{"formula": "GaAlZnLaGe", "sg": "P4mm, no. 99", "case": "(1,1) superlattice", "xc": "GGA-PBEsol", "formation energy from the elements [eV per atom]": -0.5}
{"formula": "CdAlPt4Ca4", "sg": "Pmmn, no. 59", "case": "(2,2) superlattice", "xc": "PET-OMAD-S (machine-learned potential)", "formation energy from the elements [eV per atom]": -0.9}